DFT results

Formula	Space group	Method	Strain at the best match to AlN(0001) that keeps its symmetry [%]	Smallest cell that fits AlN(0001) within 2% [Å²]	Strain at the best simple match to AlN(0001) [%]
hexagonal TiOsP	No. 189	r2SCAN	0.3	33	0.3
Hf2BP	P63/mmc	r2SCAN	2.4	75	11.3